Calculations on BaHg2Tl2 (P42/mnm) (r2SCAN structure) with r2SCAN + spin-orbit coupling + Boltzmann transport with a constant mean free path (remark: not checked against measurements) yield a transverse orbital magnetoresistance Δρ/ρ (averaged over three axes, with field times mean free path at 100 T nm) of 4.2 %, a transverse orbital magnetoresistance Δρ/ρ (averaged over three axes, with field times mean free path at 1000 T nm) of 64 %, a longitudinal orbital magnetoresistance Δρ/ρ (averaged over three axes, with field times mean free path at 100 T nm) of 1.3 % and a longitudinal orbital magnetoresistance Δρ/ρ (averaged over three axes, with field times mean free path at 1000 T nm) of 18 %. Calculations on Ca$_{3}$Ir$_{4}$Ge$_{4}$ (I$\bar{4}$3m) (r2SCAN lattice parameters and atomic positions) with HSE06 + Boltzmann transport with a constant mean free path (remark: not checked against measurements) yield a transverse orbital magnetoresistance Δρ/ρ (averaged over three axes, with field times mean free path at 100 T nm) of 2.0 %, a transverse orbital magnetoresistance Δρ/ρ (averaged over three axes, with field times mean free path at 1000 T nm) of 59 %, a longitudinal orbital magnetoresistance Δρ/ρ (averaged over three axes, with field times mean free path at 100 T nm) of 1.3 % and a longitudinal orbital magnetoresistance Δρ/ρ (averaged over three axes, with field times mean free path at 1000 T nm) of 25 %. With HSE06 + Boltzmann transport with a constant mean free path, we obtain for CrB-type HfAl (Cmcm) (relaxed using the r2SCAN functional, a the shortest axis and b the longest) (remark: not checked against measurements) a transverse orbital magnetoresistance Δρ/ρ (averaged over three axes, with field times mean free path at 100 T nm) of 0.95 %, a transverse orbital magnetoresistance Δρ/ρ (averaged over three axes, with field times mean free path at 1000 T nm) of 28 %, a longitudinal orbital magnetoresistance Δρ/ρ (averaged over three axes, with field times mean free path at 100 T nm) of 0.49 % and a longitudinal orbital magnetoresistance Δρ/ρ (averaged over three axes, with field times mean free path at 1000 T nm) of 12 %. Calculations on La$_{2}$Ir$_{3}$Ge$_{5}$ (Ibam) (r²SCAN geometry, c < a < b setting) with PBEsol + Boltzmann transport with a constant mean free path (remark: not checked against measurements) yield a transverse orbital magnetoresistance Δρ/ρ (averaged over three axes, with field times mean free path at 100 T nm) of 6.2 %, a transverse orbital magnetoresistance Δρ/ρ (averaged over three axes, with field times mean free path at 1000 T nm) of 110 %, a longitudinal orbital magnetoresistance Δρ/ρ (averaged over three axes, with field times mean free path at 100 T nm) of 2.6 % and a longitudinal orbital magnetoresistance Δρ/ρ (averaged over three axes, with field times mean free path at 1000 T nm) of 32 %. With PBEsol + Boltzmann transport with a constant mean free path, we obtain for Pd$_{5}$CdAs (P4/mmm) (r2SCAN lattice parameters and atomic positions) (remark: not checked against measurements) a transverse orbital magnetoresistance Δρ/ρ (averaged over three axes, with field times mean free path at 100 T nm) of 1.5 %, a transverse orbital magnetoresistance Δρ/ρ (averaged over three axes, with field times mean free path at 1000 T nm) of 41 %, a longitudinal orbital magnetoresistance Δρ/ρ (averaged over three axes, with field times mean free path at 100 T nm) of 0.64 % and a longitudinal orbital magnetoresistance Δρ/ρ (averaged over three axes, with field times mean free path at 1000 T nm) of 14 %. Calculations on LuRh (Pm$\bar{3}$m) (r2SCAN lattice parameters and atomic positions) with r2SCAN + spin-orbit coupling + Boltzmann transport with a constant mean free path (remark: not checked against measurements) yield a transverse orbital magnetoresistance Δρ/ρ (averaged over three axes, with field times mean free path at 100 T nm) of 3.1 %, a transverse orbital magnetoresistance Δρ/ρ (averaged over three axes, with field times mean free path at 1000 T nm) of 65 %, a longitudinal orbital magnetoresistance Δρ/ρ (averaged over three axes, with field times mean free path at 100 T nm) of 0.31 % and a longitudinal orbital magnetoresistance Δρ/ρ (averaged over three axes, with field times mean free path at 1000 T nm) of 3.8 %. With r2SCAN + spin-orbit coupling + Boltzmann transport with a constant mean free path, we obtain for Au$_{2}$Be (I4/mmm) (r2SCAN lattice parameters and atomic positions) (remark: not checked against measurements) a transverse orbital magnetoresistance Δρ/ρ (averaged over three axes, with field times mean free path at 100 T nm) of 1.1 %, a transverse orbital magnetoresistance Δρ/ρ (averaged over three axes, with field times mean free path at 1000 T nm) of 29 %, a longitudinal orbital magnetoresistance Δρ/ρ (averaged over three axes, with field times mean free path at 100 T nm) of 0.45 % and a longitudinal orbital magnetoresistance Δρ/ρ (averaged over three axes, with field times mean free path at 1000 T nm) of 9.1 %. With r2SCAN + Boltzmann transport with a constant mean free path, we obtain for gamma-MoNi$_{3}$ (relaxed using the r2SCAN functional, a the shortest axis and b the longest) (remark: not checked against measurements) a transverse orbital magnetoresistance Δρ/ρ (averaged over three axes, with field times mean free path at 100 T nm) of 0.97 %, a transverse orbital magnetoresistance Δρ/ρ (averaged over three axes, with field times mean free path at 1000 T nm) of 29 %, a longitudinal orbital magnetoresistance Δρ/ρ (averaged over three axes, with field times mean free path at 100 T nm) of 0.41 % and a longitudinal orbital magnetoresistance Δρ/ρ (averaged over three axes, with field times mean free path at 1000 T nm) of 13 %. With r2SCAN + Boltzmann transport with a constant mean free path, we obtain for B20 RhGe (P2$_{1}$3) (r2SCAN lattice parameters and atomic positions) (remark: not checked against measurements) a transverse orbital magnetoresistance Δρ/ρ (averaged over three axes, with field times mean free path at 100 T nm) of 1.6 %, a transverse orbital magnetoresistance Δρ/ρ (averaged over three axes, with field times mean free path at 1000 T nm) of 110 %, a longitudinal orbital magnetoresistance Δρ/ρ (averaged over three axes, with field times mean free path at 100 T nm) of 0.37 % and a longitudinal orbital magnetoresistance Δρ/ρ (averaged over three axes, with field times mean free path at 1000 T nm) of 11 %. Calculations on Ta$_{6}$Ga$_{5}$ (P6$_{3}$/mmc) (r2SCAN lattice parameters and atomic positions) with HSE06 + Boltzmann transport with a constant mean free path (remark: not checked against measurements) yield a transverse orbital magnetoresistance Δρ/ρ (averaged over three axes, with field times mean free path at 100 T nm) of 2.4 %, a transverse orbital magnetoresistance Δρ/ρ (averaged over three axes, with field times mean free path at 1000 T nm) of 57 %, a longitudinal orbital magnetoresistance Δρ/ρ (averaged over three axes, with field times mean free path at 100 T nm) of 1.4 % and a longitudinal orbital magnetoresistance Δρ/ρ (averaged over three axes, with field times mean free path at 1000 T nm) of 23 %. Calculations on YBi$_{2}$Cu$_{2}$O$_{4}$Se$_{2}$ (I4/mmm) (r2SCAN lattice parameters and atomic positions) with LAK + Boltzmann transport with a constant mean free path (remark: not checked against measurements) yield a transverse orbital magnetoresistance Δρ/ρ (averaged over three axes, with field times mean free path at 100 T nm) of 1.1 %, a transverse orbital magnetoresistance Δρ/ρ (averaged over three axes, with field times mean free path at 1000 T nm) of 47 %, a longitudinal orbital magnetoresistance Δρ/ρ (averaged over three axes, with field times mean free path at 100 T nm) of 0.27 % and a longitudinal orbital magnetoresistance Δρ/ρ (averaged over three axes, with field times mean free path at 1000 T nm) of 6.7 %. With r2SCAN + spin-orbit coupling + Boltzmann transport with a constant mean free path, we obtain for Ni$_{3}$AuSi$_{6}$ (R$\bar{3}$m) (r2SCAN lattice parameters and atomic positions) (remark: not checked against measurements) a transverse orbital magnetoresistance Δρ/ρ (averaged over three axes, with field times mean free path at 100 T nm) of 1.2 %, a transverse orbital magnetoresistance Δρ/ρ (averaged over three axes, with field times mean free path at 1000 T nm) of 48 %, a longitudinal orbital magnetoresistance Δρ/ρ (averaged over three axes, with field times mean free path at 100 T nm) of 1.0 % and a longitudinal orbital magnetoresistance Δρ/ρ (averaged over three axes, with field times mean free path at 1000 T nm) of 33 %.